strontium-doped Hf<sub>0.5</sub>Zr<sub>0.5</sub>O<sub>2</sub> in the polar Pca2_1 phase, Sr on 3.12% of cation sites with compensating V_O on 1.56% of O sites, (001) thin film, +3% epitaxial strain, one Zr<sub>16</sub>Hf<sub>15</sub>SrO<sub>63</sub> SQS supercell, lowest unconstrained path found for ferroelectric switching of 32 f.u. by DFT (PBEsol) (remark: not checked against measurements; the path passes a structure below both polar states; its saddle is one of uniform reversal) -> switching barrier E<sub>b</sub> 7.3 meV per formula unit
4H-carborundum (P6<sub>3</sub>mc), S<sub>C</sub>–C<sub>Si</sub> complex, 4H crystal, complex on hexagonal (h) carbon and cubic (k) silicon sites, Q = +1, electron spin 1/2, roughly Cs geometry by HSE06 hybrid DFT -> total net spin on carbon atoms 0.71 electrons, total net spin on sulfur atoms 0.04 electrons, total net spin on silicon atoms 0.25 electrons
α-cristobalite SiO2(101) with 4.9 single silanols per nm², Si atom (in C6H18SbSi2Zn; bonded to 3 C and Sb; one of 2 alike) of the adsorbed product of the step O-ZnCl* + Sb(SiMe3)3 → O-Zn(Sb(SiMe3)2)* + SiMe3Cl (earlier: ZnCl2 binds at O-H and loses Cl as HCl), coverage 0.61 per nm² by r²SCAN+rVV10 (remark: the product may have lower forms) -> minimum bond distance r<sub>min</sub>(Si–C) 1.87 angstrom, longest Si-C bond distance 1.88 angstrom, interatomic distance between bonded Si and Sb atoms 2.59 angstrom, vertical offset Δz from the highest non-H atom of the pre-adsorption surface 2.5 angstrom
non-crystalline In–Ga–Zn oxide with [In]:[Ga]:[Zn] = 1:3:2, O atom (bonded to 2 Ga and 1 Zn; 3.24 Å from the defect) at interstitial H (charge -1; as H on metal; nearest metals Zn at 1.7 Å, Zn at 1.7 Å, Ga at 2.6 Å, Ga at 3.0 Å and Zn at 3.6 Å) by r2SCAN meta-GGA (remark: not checked against measurements; a learned potential made the glass; usually not the lowest form at this charge; without the cell's charged background, about 0.2 eV higher per unit of positive charge; with the core hole its sign may differ) -> initial-state chemical shift of the O 1s binding energy from its mean in the defect-free film 0.09 eV, change in the atom's initial-state O 1s binding energy on introducing the defect 0.14 eV
FeSi-type ruthenium monosilicide (P2<sub>1</sub>3), Ar<sub>i</sub> by r2SCAN meta-GGA -> closest argon–ruthenium distance, charge state +2 2.19 angstrom, closest argon–ruthenium distance, charge state +1 2.20 angstrom
reaction Mo(CH2CHCH2)Cp(CO)2* → Mo(cyclo[CCHCHCHCH])(CH2CHCH2)(CO)2* + H* on Mo(321) precovered with 1.8 CH2CHCH2 per nm², slab area 1.67 × 10⁻¹⁴ cm² per cell by harmonic transition-state theory on r²SCAN+rVV10//rev-vdW-DF2 (remark: the same calculation in rev-vdW-DF2 missed its lab check on clean surfaces' barriers; the layer rearranges into a higher form than its reference, and a lower one may exist; the search may have missed a lower arrangement of the layer; may be too fast, as any rise to the separated fragments isn't counted) -> log10(s<sub>r</sub>) at 300 °C, with s<sub>r</sub> the reactive sticking coefficient without blocking by the layer 0.0
gas-phase reaction CH3CH2NCH2 → C2H5 + CH2N by optB88-vdW//PBE0-D3(BJ) -> enthalpy of reaction at 298 K 293.6 kJ/mol
Zr migration along the Σ5 (210)[001] symmetric tilt grain boundary in fcc Al by DFT (PBEsol) (remark: the same calculation in r2SCAN missed its lab check) -> migration energy of the substitutional zirconium–aluminum vacancy complex along [001] 0.93 eV, migration energy of the substitutional zirconium–aluminum vacancy complex along [1-20] 1.24 eV, Zr interstitial/interstitialcy migration energy, [001] direction 1.13 eV